First-principles data

compound & space group & functional & volume [Å³ per atom] \\
\hline
Rb$_{2}$Si$_{2}$Se$_{5}$ & C2/c & PET-OMAD-S (machine-learned potential) & 32.1 \\
Sc$_{2}$Nb$_{2}$Fe$_{2}$Si$_{3}$Ge & Cm & MACE-MPA-0 (machine-learned potential) & 15.4 \\
Sr3FeSn2O9 & P-3m1 & r²SCAN & 12.7 \\
HfZr$_{4}$SSe$_{9}$ & Cm & PET-MAD-S 1.6+D3(BJ) (machine-learned potential) & 25.1 \\